Calculated properties

In2Te (P-3m1) was studied in DFT-r2SCAN (remark: doubtful), where its N(E) within ~0.4 eV of EF equals 0.261 states/eV per atom.
Within DFT-PBEsol, monoclinic GaAuS2 (Cc) is found to have a vt (polycrystal) of 1.631 km/s and a Debye temperature derived from elastic moduli of 196.1 K.
Within DFT-r2SCAN, the rhombohedral GaCuPdBa (11-20) surface (R3m) (4.4 Å film) is found to have a γ_surf of 0.82 J/m².
Within DFT-HSE06, Na3POS3 (Cmc21) is found to have a theoretical maximum gap around the Fermi energy of 4.069 eV and a theoretical HOMO-LUMO gap of 4.069 eV.
monoclinic Sn2Ge5Si (Pm) was studied in DFT-PBEsol, where its N(E) within ~0.4 eV of EF equals 0.086 states/eV per atom.
Within DFT-HSE06, the neutral Pd_Ru defect in tetragonal Pd3Pt4Ru (I4/mmm) (32-atom cell, from the pure elements) (remark: doubtful: it includes the strain energy of another functional's geometry) is found to have a defect formation energy of -0.49 eV.
the orthorhombic Co6FeMn5 (010) surface (Cmmm) (11.9 Å film) was studied in DFT-HSE06, where its WF equals 3.96 eV.
Pt3TeS5 (Cm) was studied in rev-vdW-DF2, where its heat of formation equals -0.44 eV/atom.
Within DFT-r2SCAN, the orthorhombic Ga2La5 (110) surface (Ibam) (14.0 Å film) is found to have a γ_surf of 0.81 J/m².
Within HSE06+D3, orthorhombic PtOF2 (Pca21) is found to have an average volume per atom of 11.5 Å^3/atom.
Within LAK, cubic AlCuAgSc (F-43m) is found to have a N(E) within ~0.4 eV of EF of 0.358 states/eV per atom.
Within DFT-HSE06, the (10-10) surface of CoAl6Ge2 (P-62m) (11.5 Å film) is found to have a WF of 3.88 eV.
orthorhombic RbCs3Br4F4 (Amm2) was studied in DFT-PBEsol (remark: doubtful), where its harmonic mean of the directional hole effective masses equals 2.793 m0.
Within r2SCAN+SOC, Sb substituting for Bi in Cu4Sn3Bi (Pmm2) (1 in 4) is found to have a N(E) within ~0.4 eV of EF of 0.348 states/eV per atom.
monoclinic Sc6S5 (C2/m) was studied in r2SCAN+D3(BJ), where its theoretical electronic band gap equals 0.00 eV.
trigonal MoSnZrSe6 (P-31c) was studied in r2SCAN+rVV10 (remark: doubtful: it includes the strain energy of another functional's geometry), where its heat of formation equals -0.73 eV/atom.